Computed values

Within r2SCAN+rVV10, one NH3 molecule in GeSe2 glass (at the TS, bottleneck of one cell, d(center–nearest atom) = 2.26 Å in the unperturbed host, guest–host d_min = 2.66 Å for H···Se) (remark: a learned potential made the glass; one of the path's saddles is unconfirmed, so the barrier may be too low; a lower path may be missing) is found to have a maximum guest harmonic frequency in the frozen-host approximation of 3550 cm^-1, a 2nd highest harmonic vibrational wavenumber of the guest in the rigid glass of 3540 cm^-1, a 3rd highest harmonic vibrational wavenumber of the guest in the rigid glass of 3410 cm^-1, a guest harm. vib. freq. (4th highest, glass fixed) of 1620 cm^-1, a guest harm. vib. freq. (5th highest, glass fixed) of 1600 cm^-1 and a guest harm. vib. freq. (6th highest, glass fixed) of 1060 cm^-1.
One N2 molecule in Nb2O5 glass (at one cell's bottleneck, in a ring of 5 Nb and 5 O atoms, centred 1.98 Å from the nearest atom of the undisturbed glass, closest contact N to O 2.29 Å, at the transition state) was studied in r2SCAN+rVV10 (remark: a learned potential made the glass; bonds of the glass change), where its maximum guest harmonic frequency in the frozen-host approximation equals 2410 cm^-1, its 2nd highest harmonic vibrational wavenumber of the guest in the rigid glass equals 400 cm^-1, its 3rd highest harmonic vibrational wavenumber of the guest in the rigid glass equals 350 cm^-1, its guest harm. vib. freq. (4th highest, glass fixed) equals 320 cm^-1 and its guest harm. vib. freq. (5th highest, glass fixed) equals 210 cm^-1.
One H2O molecule in ZrSiO4 glass (at one cell's bottleneck, in a ring of 2 Zr, 4 Si and 6 O atoms, centred 2.05 Å from the nearest atom of the undisturbed glass, closest contact H to O 1.90 Å, at the transition state) was studied in r2SCAN+rVV10 (remark: a learned potential made the glass; bonds of the glass change; for the intact gas, which may also react with the glass; one of the path's saddles is unconfirmed, so the barrier may be too low; a lower path may be missing), where its maximum guest harmonic frequency in the frozen-host approximation equals 3720 cm^-1, its 2nd highest harmonic vibrational wavenumber of the guest in the rigid glass equals 3640 cm^-1, its 3rd highest harmonic vibrational wavenumber of the guest in the rigid glass equals 1640 cm^-1, its guest harm. vib. freq. (4th highest, glass fixed) equals 700 cm^-1, its guest harm. vib. freq. (5th highest, glass fixed) equals 450 cm^-1 and its guest harm. vib. freq. (6th highest, glass fixed) equals 410 cm^-1.
One Kr atom in Sc2O3 glass (at one cell's bottleneck, in a ring of 5 Sc and 5 O atoms, centred 1.29 Å from the nearest atom of the undisturbed glass, closest contact Kr to O 2.54 Å, at the transition state) was studied in r2SCAN+rVV10 (remark: a learned potential made the glass; bonds of the glass change; a lower path may be missing), where its maximum guest harmonic frequency in the frozen-host approximation equals 210 cm^-1 and its 2nd highest harmonic vibrational wavenumber of the guest in the rigid glass equals 170 cm^-1.
Within r2SCAN+rVV10, one CH4 molecule in As2Se3 glass (at one cell's bottleneck, in a ring of 6 As and 5 Se atoms, centred 2.08 Å from the nearest atom of the undisturbed glass, closest contact H to As 2.60 Å, at the transition state) (remark: a learned potential made the glass; one of the path's saddles is unconfirmed, so the barrier may be too low; a lower path may be missing) is found to have a guest harm. vib. freq. (13th highest, glass fixed) of 260 cm^-1 and a guest harm. vib. freq. (14th highest, glass fixed) of 190 cm^-1.